Calculated properties

Li2TeI3Br3 (space group Cm, No. 8) was studied in SCAN (remark: doubtful: it includes the strain energy of another functional's geometry), where its energy of mixing from Li2TeI6 and Li2TeBr6 in the P-31m structure equals 6.468 meV/atom.